transition-state theory on r2SCAN+rVV10 run on amorphous HfO2 with 6.7 OH/nm², reaction [C6H6N]* + GaCl3 → Cl* + [C6H6N]GaCl2 at a full inhibitor layer of aniline (bound by aniline + OH* → C6H6N* + H2O; 4.2 per nm²), 1.19 nm² supercell, gas pressure 10 Pa (remark: not checked against measurements; from a constrained structure, not a true saddle; in the adsorbed product the ligand only bridges to the surface; one patch of a glass that a learned potential made; the top may be a constrained point on the way into the layer; with estimated vibrations) finished: log10 of the net turnover frequency in s⁻¹ at 150 °C, neglecting competing reactions = -0.3, log10 of the net turnover frequency in s⁻¹ at 250 °C, neglecting competing reactions = -0.4, log10 of the net turnover frequency in s⁻¹ at 350 °C, neglecting competing reactions = -0.5
rev-vdW-DF2//r2SCAN+rVV10 run on clean Ru(0001), reaction RuO4 → RuO3* + O* at a full inhibitor layer of butanoic acid (bound by nPrCOOH → C4H7O2* + ½ H2; 6.3 per nm²), less one molecule per cell,, cell footprint 1.57 nm² (remark: not checked against measurements; the inhibitors move aside, over an unknown barrier) finished: adsorbed-product state energy with respect to the isolated reactants = -4.37 eV
transition-state theory on optB88-vdW//r2SCAN+rVV10 run on clean TiN(100) surface, reaction MoCl5 → MoCl4* + Cl* at a full inhibitor layer of acetone (bound by acetone → C3H5O* + ½ H2; 3.4 per nm²), less one molecule per cell,, 1.78 nm² supercell, gas pressure 10 Pa (remark: not checked against measurements; from a constrained structure, not a true saddle; the product can fall back, so it assumes a further step that takes 1 s; with estimated vibrations) finished: log10 of the net turnover frequency in s⁻¹ at 250 °C, neglecting competing reactions = -6.6, log10 of the net turnover frequency in s⁻¹ at 400 °C, neglecting competing reactions = -5.0, log10 of the net turnover frequency in s⁻¹ at 550 °C, neglecting competing reactions = -4.0
transition-state theory on r2SCAN+rVV10 run on bare Cu(111), bis(cyclopentadienyl)dimethylhafnium adsorbed on a full inhibitor layer of pyridine (bound by pyridine → C5H4N* + ½ H2; 4.7 per nm²), less one molecule per cell,, 1.48 nm² cell (remark: not checked against measurements; with estimated vibrations) finished: Arrhenius activation energy of molecular desorption at 250 °C = 0.61 eV, log10 A (s⁻¹), molecular desorption, 250 °C = 17.8, 150 °C rate constant for desorption as the intact molecule, as log10(k/s⁻¹) = 10.5, 250 °C rate constant for desorption as the intact molecule, as log10(k/s⁻¹) = 11.9, 350 °C rate constant for desorption as the intact molecule, as log10(k/s⁻¹) = 12.8
RPBE//r2SCAN+rVV10 run on W(110), with half a layer of O in threefold hollows (2×1), reaction Ru(EtCp)2 → C14H17Ru* + H* (by C-H scission, with the H going to the surface's O; Ru(EtCp)2 = bis(ethylcyclopentadienyl)ruthenium), 1.13 nm² cell (remark: not checked against measurements) finished: adsorbed-product state energy with respect to the isolated reactants = 1.31 eV
transition-state theory on r2SCAN+rVV10 run on amorphous SiO2 with 4.1 OH/nm², reaction Ir(MeCp)(chd) → Ir(MeCp)* + chd (Ir(MeCp)(chd) = (1,3-cyclohexadiene)(methylcyclopentadienyl)iridium), 1.45 nm² supercell, gas pressure 10 Pa (remark: this method missed its lab check on sticking probabilities; one patch of a glass that a learned potential made; the products lie above the transition state; the slab has a lower form; with estimated vibrations) finished: log10 of the attempt frequency for reaction from the adsorbed state in s⁻¹ at 250 °C = 11.9, log10 of the rate constant from the adsorbed state in s⁻¹ at 250 °C = -8.3